Crystal	Symmetry	Theory	Bare intraband plasma frequency ħω_p [eV]	Minimum Drude plasma frequency over polarization directions [eV]	Lowest volume plasmon energy Ep [eV]	Width of the transparent region above the plasmon frequency [eV]	αs (opaque sample) [%]	VLT (10 nm film) [%]
SrMgIrO6	P312	r²SCAN	0.67	0.57	0.81	0.34	64	35